1. molybdenum monophosphide (MoP) in #187, point defect Ga$_{\mathrm{P}}$: r²SCAN (remark: not checked against measurements) defect formation energy of dissolved Ga, chemical potentials fixed by bulk Ga and bulk P 1.58 eV
2. amorphous In-Ga oxide (In:Ga = 1:2), O atom (bonded to 3 In and 1 Ga; 3.08 Å from the defect) at interstitial H (charge -1; as H on metal; nearest metals In at 1.8 Å, Ga at 2.3 Å, Ga at 2.5 Å, In at 3.0 Å and In at 3.1 Å): HSE06 on r2SCAN geometries (remark: such values missed their lab check; a learned potential made the glass; usually not the lowest form at this charge) NQCC C_Q for ¹⁷O 1.36 MHz
3. rhodium monosilicide (RhSi) in #62, I at a vacancy trap on the Rh sublattice, 5 Rh and 5 Si around I, one Si hop giving V_Si + Si_Rh, vacancy E$_f$ included, I uptake from HI with H$_2$ evolution, removed Rh relative to its elemental phase: r2SCAN+rVV10 on rescaled r2SCAN geometries (remark: not checked against measurements) energy of solution ΔE$_{sol}$ (ZPE not included) 6.06 eV, solution energy including r2SCAN zero-point energy 6.09 eV
4. 5-atom palladium nucleus on the clean RuO$_2$(110) surface, most stable three-dimensional or standing geometry: PBEsol (remark: the slab's magnetism may be an artefact) r$_{min}$(Pd-Pd) within the cluster 2.56 angstrom, minimum distance to surface O atoms 2.02 angstrom, net atomic charge summed over the cluster, Bader method 0.94 e, μ$_{spin}$(cluster), Hirshfeld 0.0 Bohr magnetons, cluster adhesion energy referenced to the unrelaxed gas-phase cluster in its supported shape (positive means bound) 6.89 eV